Calculated properties

We ran PBE on SrZrGaSb in Amm2 (-2% uniaxial strain along [100]) and found that its first-shell Zr bond distance (max.) is 2.965 angstrom and its mean transverse strain ε_trans is 1.084 %.
We ran r2SCAN on HfZrO4 in Pc (-0.5% biaxial strain in the (010) plane) and found that its first-shell Zr bond distance (max.) is 2.254 angstrom and its strain perpendicular to the (010) plane is 0.400 %.
We ran PBEsol on Hf₃ZrO₈ in Amm2 (uniaxially strained by -2.4% along [010]) and found that its first-shell Zr bond distance (max.) is 2.089 angstrom and its mean transverse strain ε_trans is 0.867 %.
We ran PBE on Pb₂ZrTiO₆ in Pmm2 and found that its first-shell Zr bond distance (max.) is 2.126 angstrom.
When CrB-type ZrSi is calculated with PBE, the first-shell Zr bond distance (max.) is 2.921 angstrom.
When ZrTi₃O₈ in Cmmm ((010) plane strained biaxially by -1.6%) is calculated with PBE, the first-shell Zr bond distance (max.) is 2.105 angstrom and the strain perpendicular to the (010) plane is 0.527 %.
When ZrPtGe₂ in Pmn2₁ (+3.6% biaxial strain in (010), no Poisson relaxation) is calculated with PBEsol (remark: doubtful), the first-shell Zr bond distance (max.) is 3.202 angstrom.
When HfZrGe₂Se₈ in C222 (2 GPa) is calculated with PBEsol, the first-shell Zr bond distance (max.) is 2.622 angstrom and the (V − V0)/V0 is -12.54 %.
When HfZrSi₂O₈ in C222 (uniaxially strained by +0.5% along [100]) is calculated with PBE, the first-shell Zr bond distance (max.) is 2.185 angstrom and the mean transverse strain ε_trans is -0.165 %.
When PbZrO3 in Amm2 (-1.6% biaxial strain in the (001) plane) is calculated with r2SCAN, the first-shell Zr bond distance (max.) is 2.226 angstrom and the strain perpendicular to the (001) plane is 1.528 %.
We ran LDA on ZrTiO₄ in Cmmm (uniaxially strained by +3% along [001]) and found that its first-shell Zr bond distance (max.) is 2.077 angstrom and its mean transverse strain ε_trans is -1.006 %.
We ran PBE on HfZr3C4 in C2/m (-3% biaxial strain in the (010) plane) and found that its first-shell Zr bond distance (max.) is 2.342 angstrom and its strain perpendicular to the (010) plane is 1.696 %.
When Cr₃Hf₂ZrN₆ in Amm2 (4 GPa) is calculated with PBEsol, the first-shell Zr bond distance (max.) is 2.307 angstrom and the (V − V0)/V0 is -1.497 %.
When HfZrN₂ in C2/m (uniaxially strained by -2.4% along [010]) is calculated with PBE, the first-shell Zr bond distance (max.) is 2.313 angstrom and the mean transverse strain ε_trans is 0.671 %.
We ran LDA on Hf₂ZrTiO₈ in P4̄m2 ((001) plane strained biaxially by +1.6%) (remark: doubtful) and found that its first-shell Zr bond distance (max.) is 2.138 angstrom.
We ran PBEsol on HfZrTi₂N₄ in Pmmm and found that its first-shell Zr bond distance (max.) is 2.218 angstrom.
When Hf₂ZrRuN₄ in Pmmm is calculated with r2SCAN, the first-shell Zr bond distance (max.) is 2.268 angstrom.
We ran PBEsol on m-ZrO₂ (uniaxially strained by +2.4% along [100]) and found that its first-shell Zr bond distance (max.) is 2.264 angstrom and its mean transverse strain ε_trans is -0.603 %.
When CaPbZr₂O₆ in Amm2 (8 GPa) is calculated with PBEsol, the first-shell Zr bond distance (max.) is 2.171 angstrom and the (V − V0)/V0 is -5.541 %.
We ran PBE on HfZrN in Cmmm (-1.2% biaxial strain in the (100) plane) and found that its first-shell Zr bond distance (max.) is 2.247 angstrom and its strain perpendicular to the (100) plane is 0.700 %.
We ran PBEsol on HfZrTiN₃ in Imm2 ((001) plane strained biaxially by +1.5%) and found that its first-shell Zr bond distance (max.) is 2.279 angstrom and its strain perpendicular to the (001) plane is -1.011 %.
We ran PBEsol on HfZr₂TaMo₂ in Imm2 ((001) plane strained biaxially by +1.5%) and found that its first-shell Zr bond distance (max.) is 3.192 angstrom and its strain perpendicular to the (001) plane is -1.724 %.
When ZrTiSi2 in Pmn21 (+2% biaxial strain in the (010) plane) is calculated with PBE, the first-shell Zr bond distance (max.) is 2.940 angstrom and the strain perpendicular to the (010) plane is -1.599 %.
When ZnZr₂NiIn in Cmmm (2.5 GPa) is calculated with PBE, the first-shell Zr bond distance (max.) is 2.822 angstrom and the (V − V0)/V0 is -2.127 %.
When HfZrNbN₃ in Imm2 ((100) plane strained biaxially by +1.5%) is calculated with PBE, the first-shell Zr bond distance (max.) is 2.323 angstrom and the strain perpendicular to the (100) plane is -1.050 %.
When ZrTiH₂ in Pmmm (uniaxially strained by +2% along [010]) is calculated with PBEsol, the first-shell Zr bond distance (max.) is 2.016 angstrom and the mean transverse strain ε_trans is -0.576 %.
When ZrTa₄C₅ in C2/m ((001) plane strained biaxially by +0.8%) is calculated with r2SCAN, the first-shell Zr bond distance (max.) is 2.318 angstrom and the strain perpendicular to the (001) plane is -0.400 %.
We ran r2SCAN on HfZrTi₂O₈ in C222 ((100) plane strained biaxially by +1%) and found that its first-shell Zr bond distance (max.) is 2.175 angstrom and its strain perpendicular to the (100) plane is -1.173 %.
We ran PBE on ZrTi₂MoSi₈ in C222 (uniaxially strained by -3.6% along [001]) and found that its first-shell Zr bond distance (max.) is 2.873 angstrom and its mean transverse strain ε_trans is 0.643 %.
We ran PBE+D3(BJ) on BaZrTe₆ in Amm2 and found that its first-shell Zr bond distance (max.) is 3.195 angstrom.
When Sr₄ZrTi₃O₁₂ in Pmmm ((010) plane strained biaxially by +0.5%) is calculated with r2SCAN, the first-shell Zr bond distance (max.) is 2.077 angstrom and the strain perpendicular to the (010) plane is -0.319 %.
When ZrTaSiGe in Pmm2 is calculated with PBEsol, the first-shell Zr bond distance (max.) is 3.181 angstrom.